DFT results

ZB indium monophosphide, substitutional carbon on the phosphorus site complexed with a phosphorus-on-indium antisite defect, charge 0, spin 1/2, about Cs symmetry, nucleus: In with 1 C at 2.32 Å and 3 P at 2.58 to 2.61 Å, 5.98 Å from the atom with the most spin; r²SCAN on HSE06 geometries (remark: the isotropic part lacks core polarization; in a test radical the isotropic part was over 25% off the all-electron value); isotropic hyperfine coupling constant a_iso for ¹¹⁵In: 339 MHz; ¹¹⁵In anisotropic HF coupling A_aniso (A∥ = A_iso + 2A_aniso): 8.43 MHz